Simulation summary

At the PET-MAD-S 1.6 (machine-learned potential) level, rhombohedral Hf₂Au₂InGa (R3m, No. 160) (superlattice period 1 + 1) shows a ΔEf of -0.46 eV atom⁻¹.
At the DFT-HSE06 level, tetragonal Zn₃Co (I4/mmm, No. 139) shows a ΔEf of 0.18 eV atom⁻¹.